| crystal | space group | system | functional | remark | result |
|---|---|---|---|---|---|
| LiAg3 intermetallic | P63/mmc, No. 194 | - | PET-OMat-S (machine-learned potential) | - | V/N 17 Å3/atom |
| Na2H2OSe | Pm, No. 6 | - | mBJ | - | calculated bandgap 3.8 eV |
| In2Ga2SbP3 | Cmm2, No. 35 | - | PBE+D3 | - | V/N 25 Å3/atom |
| Sn4PbGeS6 | C2/m, No. 12 | - | r2SCAN | doubtful: the gap is so narrow that the bands may be crossed or inverted | calculated bandgap 0.1 eV |
| ordered Sc0.6In0.4N | Immm, No. 71 | - | PBEsol | doubtful | average electronic part of the relative permittivity 9.505 |
| tantalum niobium carbide (TaNbC) | P3m1, No. 156 | - | r2SCAN | - | V/N 14 Å3/atom |
| wurtzite GaN | P63mc | +1.5% biaxial strain in the (0001) plane | PBEsol | - | energy relative to the unstrained structure 6.471 meV/atom; average in-plane stress (tensile positive) 6.081 GPa |
| Ta3Nb3C2P4 | P-3m1, No. 164 | - | PBEsol | - | mass per unit volume 9.445 g/cm^3; average nearest-neighbour interatomic distance 2.382 angstrom; cell length a 3.271 angstrom; c 18.39 angstrom; avg. NN distance at the P site (6 neighbors) 2.550 angstrom |
| manganese nickel nitride | P4/mmm, No. 123 | +1% uniaxial strain along [110] | r2SCAN | - | net spin moment 1.9 Bohr magnetons per atom |
| Ge3N2 | R3m, No. 160 | - | PBE | - | V/N 14 Å3/atom |
| barium germanate | R32, No. 155 | - | r2SCAN+rVV10 | - | V/N 14 Å3/atom |
| CdAlInTe4 | I-4 | - | r2SCAN | - | calculated bandgap 1.8 eV |